{"formula": "amorphous 2:1:3 indium-gallium-zinc oxide", "case": "hydroxyl's H at interstitial H (charge -1; with two electrons trapped on metals)", "xc": "r²SCAN", "remark": "such values missed their lab check, which had only other elements; a learned potential made the glass; most sites may ionize in a larger cell; some sites aren't minima in HSE06; most sites include a lasting rearrangement of the glass; most sites are probably less stable than at charge +1", "²H C_Q magnitude (mean of 29 sites) [MHz]": 0.216, "lower end of the range of ²H C_Q magnitudes at 29 sites [MHz]": 0.090, "²H nuclear quadrupole coupling constant C_Q (absolute value, maximum over 29 sites) [MHz]": 0.305, "site-to-site variation in the absolute ²H quadrupole coupling constant C_Q (1σ, 29 sites) [MHz]": 0.059, "magnitude of the ²H NQCC C_Q, 5-site average for O–H groups bound through O to 2 In and 1 Zn [MHz]": 0.200, "magnitude of the ²H NQCC C_Q, 6-site average for O–H groups bound through O to 1 In and 2 Zn [MHz]": 0.252}
{"formula": "amorphous In-Zn oxide (In:Zn = 1:1)", "case": "H on metal at interstitial H (charge -1)", "xc": "HSE06 on r2SCAN geometries", "remark": "such values missed their lab check, which had only other elements; a learned potential made the glass; some sites may ionize in a larger cell; some sites aren't minima in HSE06; some sites include a lasting rearrangement of the glass; most sites probably have a lower form", "²H C_Q magnitude (mean of 29 sites) [MHz]": 0.056, "lower end of the range of ²H C_Q magnitudes at 29 sites [MHz]": 0.030, "²H nuclear quadrupole coupling constant C_Q (absolute value, maximum over 29 sites) [MHz]": 0.097, "site-to-site variation in the absolute ²H quadrupole coupling constant C_Q (1σ, 29 sites) [MHz]": 0.016, "magnitude of the ²H quadrupole coupling constant C_Q (e²qQ/h), mean of 4 sites bonded to 1 In [MHz]": 0.049, "magnitude of the ²H quadrupole coupling constant C_Q (e²qQ/h), mean of 5 sites bonded to 2 In [MHz]": 0.054}
{"formula": "In-Zn-O in the amorphous phase (In:Zn at. ratio 5:1)", "case": "hydroxyl's H at an O vacancy holding two H (charge +2)", "xc": "r²SCAN", "remark": "such values missed their lab check, which had only other elements; a learned potential made the glass; some sites include a lasting rearrangement of the glass", "²H C_Q magnitude (mean of 7 sites) [MHz]": 0.241, "lower end of the range of ²H C_Q magnitudes at 7 sites [MHz]": 0.153, "²H nuclear quadrupole coupling constant C_Q (absolute value, maximum over 7 sites) [MHz]": 0.298, "site-to-site variation in the absolute ²H quadrupole coupling constant C_Q (1σ, 7 sites) [MHz]": 0.054}
{"formula": "In-Ga-O in the amorphous phase (In:Ga at. ratio 2:1)", "case": "hydroxyl's H at an O vacancy holding two H (charge +2)", "xc": "r²SCAN", "remark": "such values missed their lab check, which had only other elements; a learned potential made the glass; some sites include a lasting rearrangement of the glass", "²H C_Q magnitude (mean of 8 sites) [MHz]": 0.213, "lower end of the range of ²H C_Q magnitudes at 8 sites [MHz]": 0.142, "²H nuclear quadrupole coupling constant C_Q (absolute value, maximum over 8 sites) [MHz]": 0.302, "site-to-site variation in the absolute ²H quadrupole coupling constant C_Q (1σ, 8 sites) [MHz]": 0.062}